SCAN gives orthorhombic Mn$_3$Al$_3$SiGe$_2$ in No. 42 (remark: doubtful: it includes the strain energy of another functional's geometry) a mixing enthalpy with respect to I4mm MnAlSi and I4mm MnAlGe of 7.018 meV per atom. DFT-PBEsol predicts that monoclinic AuAg$_2$Sn$_4$ in No. 12 has a density of states within about 0.2 eV of the Fermi energy of 0.371 states/eV per atom. PET-OMat-S (machine-learned potential) predicts that the (100) surface of CdHg2STe2 in Imm2 (4.5 Å film) has a γ$_{surf}$ of 0.11 J/m^2. MACE-MPA-0+D3(BJ) (machine-learned potential) predicts that a neutral Cd-on-Ba antisite in Ba2CdTeO6 in R-3 (30-atom cell, from the pure elements) has a formation energy of 5.08 eV.